Computed values

isolated neutral N–I diatomic system, lowest-energy state found, zero impact parameter, as a function of c.m. collision energy; scalar-relativistic ωB97M-V (remark: not checked against measurements); distance of closest approach (at 1000 eV) 0.4583 Å; distance of closest approach (at 3000 eV) 0.2922 Å
loss of one H atom from adsorbed SiH2Cl2 to the Rh(211) surface, leaving SiHCl2* and H*; rev-vdW-DF2 (remark: it probably has a faster way to split; the saddle is mainly another motion than the bond's breaking; further bonds break past the saddle); Si-H distance in the transition state (breaking bond) 1.56 Å; magnitude of the transition state's imaginary frequency (rigid slab) 124 cm-1; net Bader charge on the adsorbate in the transition state 0.00 e; zero-point correction to the forward barrier -0.06 eV
*SiHCl2 → *SiCl2 + *H on t-WSi2(112) (tetragonal phase, Si-terminated); RPBE//rev-vdW-DF2 (remark: not checked against measurements); reaction energy (each species adsorbed separately) -0.14 eV
gas-phase dissociation Rh(EtCp)(CO) → Rh(EtCp) + CO; PBE0-D3(BJ)//ωB97X-D3(BJ) (remark: not checked against measurements; a ground state's spin is unsure); bond dissociation energy at 0 K 2.12 eV